DFT results

Bi on Sn's site in free-standing monolayer 1T-SnS2 | HSE06 (remark: such values missed their lab check) | trap level E_t − E_v (0/+): 0.59 eV | trap depth E_c − E_t (0/+): 1.93 eV | ε(+1/0) − E_vac: -6.85 eV | trap level E_t − E_v (−/0): 1.34 eV | trap depth E_c − E_t (−/0): 1.18 eV | ε(0/-1) − E_vac: -6.10 eV
an adlayer of NH on Rh(111), 1.01 nm² cell | RPBE//rev-vdW-DF2 | average formation energy per adsorbate at a coverage of 1.0 nm⁻², relative to gas-phase NH₃ and H₂: 0.26 eV | average formation energy per adsorbate at a coverage of 4.0 nm⁻², relative to gas-phase NH₃ and H₂: 0.38 eV | average formation energy per adsorbate at a coverage of 6.0 nm⁻², relative to gas-phase NH₃ and H₂: 0.47 eV | average formation energy per adsorbate at a coverage of 7.9 nm⁻², relative to gas-phase NH₃ and H₂: 0.60 eV | average formation energy per adsorbate at a coverage of 9.9 nm⁻², relative to gas-phase NH₃ and H₂: 0.83 eV | average formation energy per adsorbate at a coverage of 13.9 nm⁻², relative to gas-phase NH₃ and H₂: 1.31 eV
monoclinic hafnium oxide, native O interstitial (Oᵢ), spin state with total moment 0 μB for defect charge 0 and 1 μB for defect charge -1 | DD-r2SCAN (remark: a lower electronic state was found; one charge is never the lowest (negative U); one vibration describes it poorly; from an extrapolated curve; such values missed their lab check) | Huang-Rhys parameter for charge state -1, from the relaxed geometry of charge state 0: 140
homogeneous gas-phase silylation step RhCl₃ + Si₂H₆ → Rh(SiH₃)Cl₂ + SiH₃Cl | ωB97X-D3(BJ) (remark: a ground state's spin is unsure) | entropy of reaction at 298 K and 1 bar: 17.8 J/(mol K) | zero-point energy difference (products minus reactants): 3.8 kJ mol⁻¹
NiPdP (#189), after r2SCAN structural relaxation | r²SCAN | ballistic-limit conductance per cross-sectional area, current crossing the (0001) plane: 0.644 ×10¹⁵ S/m² | ballistic-limit conductance per cross-sectional area, current crossing the (101̄0) plane: 0.590 ×10¹⁵ S/m² | ballistic-limit conductance per cross-sectional area, current crossing the (112̄0) plane: 0.609 ×10¹⁵ S/m² | ballistic-limit conductance per cross-sectional area, current crossing the (101̄1) plane: 0.615 ×10¹⁵ S/m²
one Mn atom on free-standing monolayer 1H-WSe2 with O in place of one Se of the upper face | rev-vdW-DF2 on r2SCAN+rVV10 geometries (remark: the same calculation in r2SCAN+rVV10 missed its lab check) | depth of the deepest binding site below the free-atom energy (positive if bound): 0.99 eV | transition-state energy for penetration relative to the free atom: 0.34 eV | most favourable site energy, adatom on the perfect sheet taken as zero: -0.63 eV | energy of the penetration transition state referenced to the adatom on the pristine sheet: 0.70 eV
α-cristobalite SiO2(101) with 4.9 single silanols per nm², C atom (in a molecule with no bond to the surface; bonded to 4 C) of intact adsorbed tBuCOOH, coverage 0.61 per nm² | r2SCAN+rVV10 | shortest C–C bond length: 1.52 Å | longest C–C bond length: 1.54 Å | vertical distance above the highest heavy atom of the adsorbate-free surface: 2.6 Å
aqueous reaction Si(OH)₃-OH + HF₂⁻ (Si–O bond scission), 3 additional explicit water molecules, 1 M etchant, associative mechanism | r2SCAN-D4/SMD//B3LYP-D4 (remark: this method missed its lab check; the change with temperature is unreliable) | log10 of the Eyring rate constant per bond (s⁻¹) at 80 °C and 1 M etchant: 5.3
CCCHCHCC/Mo(111) | r2SCAN+rVV10//rev-vdW-DF2 (remark: the same calculation in rev-vdW-DF2 missed its lab check) | ΔE_form (ref. CH₄(g) and H₂(g)): 5.48 eV
a-LaAlO₃, reaction La-O + NH3 → La-NH2 + H-O of one molecule with one La-O bond, at one 2.33 Å bond picked as typical, with the attacked La bonded to 7 O, and the leaving O to 1 Al and 2 La at angles of 98° and 131° to the bond, at the transition state | r2SCAN+rVV10 (remark: a learned potential made the glass; other bonds change too) | Bader charge on La at the site of attack: 2.14 e | net atomic charge of the leaving O from Bader analysis: -1.48 e | net atomic charge of the molecule's N from Bader analysis: -1.51 e | Bader effective charge of the H atom that undergoes transfer: 0.55 e
interstitial hydrogen near the interface between amorphous HfO₂ and the underlying amorphous InGaZn₄O₇, depth of 5.8 Å in amorphous HfO₂ from interface 2, 1 O neighbor(s) in charge state +1, 2 Hf neighbor(s) in charge state -1, E_F = E_VBM of a-InGaZn₄O₇, referenced to molecular H₂ | HSE06 (remark: one site in one model; its depth differs with its charge; not checked against measurements) | E_form(q = +1): -3.51 eV
H-passivated Si(001)-(2×1), reaction Si3H8(g) + H* → SiH3* + Si2H6(g) (exchange with a surface group; the molecule's Si atom gives one of its own H atoms to the leaving group, and takes the surface's) at a surface Ge atom next to Ge, 2.36 nm² surface cell | transition-state theory on ωB97M-V//r2SCAN+rVV10 with a CCSD(T) cluster correction (remark: not checked against measurements) | log10 of the rate constant in s⁻¹ from the adsorbed state at 800 °C: 3.4 | log10 of the rate constant in s⁻¹ from the adsorbed state at 1000 °C: 5.0
clean GaN(0001)-(2×2) with Ga adatoms, neutral As atom on N's site, 1.05 nm² surface cell | rev-vdW-DF2//r2SCAN+rVV10 (remark: r2SCAN+rVV10 missed its lab check) | segregation energy from the 6th to the 2nd atomic layer, negative if favorable: -1.66 eV
NF₃/Ge(100)-p(2×2), clean surface with buckled dimers, coverage 0.78 per nm², reacted: split into NF2 (on Ge) and F (on Ge), 1 F-N bond opened | ωB97M-V//r2SCAN+rVV10 (remark: the same calculation in r2SCAN+rVV10 missed its lab check; other products may be lower) | E_ads for reactive adsorption from the gas phase (negative if exothermic): -3.70 eV
BN (boron nitride) (#216), native B interstitial (Bᵢ), q = -1 | r²SCAN (remark: such values missed their lab check) | initial-state ΔBE(N 1s) vs. defect-free crystal (single atom at r = 1.3 Å from defect center): -4.81 eV | mean initial-state N 1s binding energy shift of 4 atoms at 2.3 Å from the defect centre, relative to the pristine crystal: -0.74 eV | initial-state N 1s core-level binding energy shift relative to the pristine crystal, averaged over 2 atoms at 2.6 Å from the defect center (lower value of 2 inequivalent site types at that distance): -0.68 eV | initial-state N 1s core-level binding energy shift relative to the pristine crystal, averaged over 2 atoms at 2.6 Å from the defect center (higher value of 2 inequivalent site types at that distance): -0.42 eV | mean initial-state N 1s binding energy shift of 2 atoms at 3.1 Å from the defect centre, relative to the pristine crystal: -0.98 eV
monoclinic ZrO2 (P21/c), vacancy of Zr, charge -3, spin 1/2, about C1 symmetry, nucleus: Zr with 7 O at 2.06 to 2.28 Å, 4.08 Å from the atom with the most spin | PBEsol on HSE06 geometries (remark: this charge is never the stable one) | quadrupolar coupling constant of ⁹¹Zr: -22.4 MHz | site spin magnetisation (Voronoi-cell integration): 0.009 electrons